When CsY3Sb2Te2 (space group R-3m) is calculated with r2SCAN+rVV10, the mean atomic volume is 34.0 A^3/atom.